DFT results

We ran r2SCAN on Ta<sub>2</sub>CP in P6<sub>3</sub>/mmc, hexagonal and found that its net magnetic moment μ is 0.00 Bohr magnetons per atom.